[r2SCAN] Sr6ZnIr2O12 in C2/m: hole eff. mass (b direction) = 5.9 m0, hole effective mass along a direction 13° from [10−1] = 6.6 m0, hole effective mass at 30° from the normal to the ab plane = 13 m0
[r2SCAN] Fr3Lu(PO4)2 in P-3m1: hole effective mass m_h* in the (001) plane = 18 m0, c-axis hole mass m_h,c = 5.2 m0